DFT results

| formula | system | method | remark | result |
|---|---|---|---|---|
| aqueous conversion of [Co(C3H4N2)3(H2O)3]²⁺ (octahedral, quartet, ligand bound by 3 ring N, protonated at ring N ×3) to [Co(C3H4N2)3(H2O)3]²⁺ (octahedral, doublet, ligand bound by 3 ring N, protonated at ring N ×3) | ligand, in any protonation state: imidazole | PBE0-D3(BJ)/SMD//B3LYP-D4 with no outer waters | not checked against measurements | standard ΔG at 25 °C 44.2 kJ/mol |
| OH-terminated α-cristobalite SiO2(101), 4.9 single SiOH/nm² | reaction O-Sb(OEt)2* + H2O → O-Sb(OH)(OEt)* + EtOH (co-reactant's ligand exchange; following O-H* + Sb(OEt)3 → O-Sb(OEt)2* + EtOH; the grafted Sb is bonded to one O of the surface), in-plane supercell area 1.63 nm² | transition-state theory on RPBE//r2SCAN+rVV10 | r2SCAN+rVV10 missed its lab check on barriers | log10(rate/s⁻¹) per free site from the gas at 1 Torr, 100 °C -5.1; log10(rate/s⁻¹) per free site from the gas at 1 Torr, 200 °C -3.7; log10(rate/s⁻¹) per free site from the gas at 1 Torr, 300 °C -2.7; log10(rate/s⁻¹) per free site from the gas at 1 Torr, 400 °C -2.0; lg(k/s⁻¹), adsorbed state → TS, at 100 °C 2.4; lg(k/s⁻¹), adsorbed state → TS, at 200 °C 4.6 |
| amorphous In-Zn oxide (In:Zn = 1:3) | O atom (bonded to 1 In and 3 Zn at 1.86 to 2.20 Å), defect-free, quenched sample 7 | r2SCAN with semicore states | such values missed their lab check; a learned potential made the glass | oxygen-17 quadrupolar coupling C_Q 3.79 MHz |
| vacant Si site near the boundary between Si4O5N2 and a Si(001) substrate | 0.6 Å into the Si from interface 2, at a site bonded to 2 O + 2 Si | r2SCAN | one site in one model; one charge is only metastable; includes a wider rearrangement of the stack; its rebonding leaves an atom further out short of a bond; the same calculation in HSE06 missed its lab check | thermodynamic transition level ε(+2/0) relative to the Si valence band maximum -0.53 eV |